We ran r²SCAN, for the best-conducting or the mean polarisation on ZrSnTe (P4/nmm, #129) and found that its energy of the lowest-lying plasmon mode for the most conducting or the mean polarization is 17.27 eV.
We ran PBEsol, for the best-conducting or the mean polarisation on Au4GaSn3Sb (R3m, #160) (wavelength: 633, thickness: 10) and found that its energy of the lowest-lying plasmon mode for the most conducting or the mean polarization is 13.14 eV.
We ran r²SCAN, for the best-conducting or the mean polarisation on SrLaCdH (P4/nmm) (wavelength: 633, thickness: 10) and found that its energy of the lowest-lying plasmon mode for the most conducting or the mean polarization is 8.16 eV.
When Sr14C38P7 (P-3, #147) (wavelength: 633, thickness: 10) is calculated with r²SCAN+rVV10, for the best-conducting or the mean polarisation, the energy of the lowest-lying plasmon mode for the most conducting or the mean polarization is 1.80 eV.
We ran r²SCAN+rVV10, for the best-conducting or the mean polarisation on BaSb3 (C2/m, #12) (remark: above a zero of ε1 at 0.47 eV that is too damped to count) and found that its energy of the lowest-lying plasmon mode for the most conducting or the mean polarization is 12.28 eV.
When SrZn (P63/mmc, #194) is calculated with r²SCAN, for the best-conducting or the mean polarisation, the energy of the lowest-lying plasmon mode for the most conducting or the mean polarization is 8.99 eV.
We ran r²SCAN, for the best-conducting or the mean polarisation on NaBa2Cu3As3 (P-62m, #189) (wavelength: 1550, thickness: 10) and found that its energy of the lowest-lying plasmon mode for the most conducting or the mean polarization is 1.39 eV and its photon energy at which the interband ε2 reaches 1 for the best-conducting or the mean polarization is 0.31 eV.
When SrHgC4 (P6/mmm, #191) is calculated with r²SCAN+rVV10, for the best-conducting or the mean polarisation, the energy of the lowest-lying plasmon mode for the most conducting or the mean polarization is 6.61 eV.
When ZrW2B4 (Immm) (wavelength: 633, thickness: 10) is calculated with PBEsol, for the best-conducting or the mean polarisation (remark: above a zero of ε1 at 2.92 eV that is too damped to count), the energy of the lowest-lying plasmon mode for the most conducting or the mean polarization is 23.19 eV.
When LiCdGa (P63/mmc, #194) is calculated with r²SCAN, for the best-conducting or the mean polarisation, the energy of the lowest-lying plasmon mode for the most conducting or the mean polarization is 10.44 eV.
When Li3CuAl5 (P-3m1, #164) is calculated with r²SCAN, for the best-conducting or the mean polarisation, the energy of the lowest-lying plasmon mode for the most conducting or the mean polarization is 14.33 eV.
We ran r²SCAN, for the best-conducting or the mean polarisation on Li2AuAl (F-43m, #216) and found that its energy of the lowest-lying plasmon mode for the most conducting or the mean polarization is 3.26 eV.